Relaxed structures from a DFT study of Ir on Nb's site at the 1/2⟨111⟩ edge dislocation in Nb (Im-3m)

They can include metastable forms and reference structures, such as a clean host or a free molecule. Learned potentials proposed many of the starting structures, and made any amorphous part.

The defect in the perfect supercell (IrNb215), relaxed in PBEsol with the first 40 atoms held:
216
Lattice="22.6749 0 0 11.3375 20.8283 4.0084 0 0 8.0168" pbc="T T T"
Nb 14.172 0 0
Nb 15.117 0 2.672
Nb 15.117 9.257 2.672
Nb 9.448 13.886 2.672
Nb 12.282 13.886 2.672
Nb 15.117 13.886 2.672
Nb 17.951 13.886 2.672
Nb 14.172 2.314 4.008
Nb 14.172 6.943 4.008
Nb 14.172 11.571 4.008
Nb 22.675 16.2 4.008
Nb 25.509 16.2 4.008
Nb 28.344 16.2 4.008
Nb 13.227 0 5.345
Nb 13.227 9.257 5.345
Nb 10.393 13.886 5.345
Nb 13.227 13.886 5.345
Nb 16.061 13.886 5.345
Nb 18.896 13.886 5.345
Nb 24.565 18.514 5.345
Nb 27.399 18.514 5.345
Nb 12.282 11.571 6.681
Nb 15.117 11.571 6.681
Nb 20.785 16.2 6.681
Nb 23.62 16.2 6.681
Nb 26.454 16.2 6.681
Nb 29.288 16.2 6.681
Nb 14.172 9.257 8.017
Nb 11.338 13.886 8.017
Nb 14.172 13.886 8.017
Nb 17.006 13.886 8.017
Nb 25.509 18.514 8.017
Nb 13.227 11.571 9.353
Nb 16.061 11.571 9.353
Nb 21.73 16.2 9.353
Nb 24.565 16.2 9.353
Nb 27.399 16.2 9.353
Nb 30.233 16.2 9.353
Nb 23.62 18.514 10.689
Nb 26.454 18.514 10.689
Nb 8.494 0.009 0.002
Nb 11.334 0.003 0.001
Nb 1.899 2.345 1.319
Nb 4.709 2.332 1.337
Nb 7.54 2.323 1.338
Nb 10.385 2.315 1.341
Nb 13.227 2.315 1.337
Nb 16.063 2.315 1.334
Nb 18.9 2.319 1.333
Nb 21.742 2.322 1.33
Nb 4.711 6.925 1.333
Nb 7.542 6.933 1.336
Nb 10.384 6.941 1.34
Nb 13.226 6.943 1.337
Nb 0.947 0.007 2.676
Nb 3.776 0.02 2.668
Nb 6.614 0.001 2.68
Nb 9.443 0.004 2.675
Nb 12.278 0.002 2.673
Nb 17.957 0.004 2.67
Nb 20.793 0.004 2.671
Nb 3.764 4.629 2.654
Nb 6.605 4.629 2.667
Nb 9.443 4.628 2.675
Nb 12.279 4.629 2.675
Nb 15.117 4.628 2.671
Nb 17.959 4.63 2.671
Nb 20.804 4.628 2.659
Nb 23.63 4.628 2.652
Nb 23.623 9.25 2.674
Nb 26.451 9.239 2.667
Nb 6.615 9.256 2.676
Nb 9.443 9.253 2.675
Nb 12.277 9.255 2.673
Nb 17.957 9.255 2.67
Nb 20.793 9.253 2.669
Nb 20.786 13.886 2.672
Nb 23.62 13.881 2.674
Nb 2.834 2.327 4.008
Nb 5.651 2.329 4.014
Nb 8.49 2.32 4.012
Nb 11.333 2.316 4.012
Nb 17.011 2.316 4.005
Nb 19.853 2.321 4.004
Nb 22.691 2.327 4.003
Nb 5.652 6.93 4.012
Nb 8.491 6.936 4.013
Nb 11.333 6.941 4.012
Nb 17.011 6.941 4.005
Nb 19.853 6.938 4.005
Nb 22.692 6.929 4.002
Nb 25.509 6.931 4.007
Nb 8.502 11.57 4.008
Nb 11.337 11.571 4.009
Nb 17.007 11.571 4.007
Nb 19.843 11.571 4.007
Nb 22.677 11.566 4.008
Nb 25.508 11.562 4.007
Nb 28.341 11.566 4.007
Nb 11.34 16.203 4.01
Nb 14.173 16.205 4.009
Nb 17.004 16.204 4.007
Nb 19.839 16.203 4.01
Nb 31.18 16.202 4.008
Nb 1.892 0.018 5.349
Nb 4.721 0.008 5.342
Nb 7.551 0.005 5.347
Nb 10.387 0.003 5.347
Nb 16.066 0.003 5.344
Nb 18.9 0.004 5.341
Nb 21.729 0 5.34
Nb 10.384 4.628 5.346
Nb 13.226 4.629 5.345
Nb 16.064 4.628 5.341
Nb 18.9 4.629 5.342
Nb 21.737 4.629 5.349
Nb 24.567 9.238 5.348
Nb 7.551 9.252 5.346
Nb 10.386 9.254 5.347
Nb 16.066 9.256 5.344
Nb 18.901 9.254 5.341
Nb 21.729 9.257 5.336
Nb 27.397 9.251 5.339
Nb 7.557 13.886 5.344
Nb 21.731 13.884 5.347
Nb 24.565 13.883 5.346
Nb 27.398 13.882 5.341
Nb 10.395 18.52 5.345
Nb 13.227 18.523 5.346
Nb 16.058 18.525 5.343
Nb 18.892 18.519 5.345
Nb 21.727 18.517 5.344
Nb 30.235 18.516 5.344
Nb 4.712 4.63 5.363
Nb 7.539 4.629 5.358
Nb 24.579 4.629 5.361
Nb 3.767 2.348 6.697
Nb 6.6 2.322 6.686
Nb 9.443 2.319 6.684
Nb 12.281 2.315 6.682
Nb 15.118 2.314 6.679
Nb 17.959 2.315 6.676
Nb 20.802 2.324 6.679
Nb 23.632 2.332 6.681
Nb 3.769 6.912 6.696
Nb 6.601 6.935 6.686
Nb 9.444 6.938 6.684
Nb 12.281 6.942 6.683
Nb 15.117 6.942 6.679
Nb 17.958 6.942 6.676
Nb 20.802 6.935 6.679
Nb 23.634 6.925 6.68
Nb 6.611 11.565 6.68
Nb 9.446 11.569 6.681
Nb 17.955 11.569 6.681
Nb 20.79 11.567 6.68
Nb 23.624 11.56 6.681
Nb 26.455 11.563 6.678
Nb 9.449 16.2 6.681
Nb 12.284 16.204 6.683
Nb 15.117 16.203 6.679
Nb 17.95 16.202 6.679
Nb 0.011 0.016 8.017
Nb 2.834 0.018 8.016
Nb 5.656 0.019 8.019
Nb 17.01 0.003 8.016
Nb 19.85 0.009 8.015
Ir 2.833 4.628 8.016
Nb 5.631 4.627 8.021
Nb 8.502 4.629 8.021
Nb 11.335 4.628 8.019
Nb 14.172 4.628 8.017
Nb 17.009 4.628 8.014
Nb 19.84 4.628 8.012
Nb 22.71 4.63 8.012
Nb 5.658 9.24 8.016
Nb 8.494 9.248 8.018
Nb 19.849 9.249 8.015
Nb 22.687 9.238 8.015
Nb 25.509 9.24 8.016
Nb 11.333 9.254 8.018
Nb 17.01 9.254 8.016
Nb 8.501 13.883 8.017
Nb 19.843 13.883 8.015
Nb 22.677 13.882 8.018
Nb 25.509 13.881 8.016
Nb 28.342 13.882 8.015
Nb 11.34 18.52 8.017
Nb 14.173 18.525 8.017
Nb 17.005 18.52 8.016
Nb 19.838 18.515 8.018
Nb 22.674 18.515 8.018
Nb 28.345 18.515 8.016
Nb 31.179 18.516 8.017
Nb 18.9 6.939 9.349
Nb 21.742 6.935 9.347
Nb 24.576 6.909 9.335
Nb 16.063 6.942 9.351
Nb 7.556 11.568 9.351
Nb 10.39 11.568 9.353
Nb 18.899 11.569 9.352
Nb 21.735 11.563 9.352
Nb 24.564 11.562 9.354
Nb 27.396 11.561 9.351
Nb 10.395 16.202 9.354
Nb 13.228 16.203 9.355
Nb 16.061 16.205 9.351
Nb 18.895 16.2 9.354
Nb 26.453 13.883 10.687
Nb 29.287 13.883 10.688
Nb 12.285 18.524 10.69
Nb 15.117 18.524 10.688
Nb 17.947 18.523 10.69
Nb 20.782 18.517 10.69
Nb 29.291 18.517 10.689
Nb 32.126 18.517 10.69
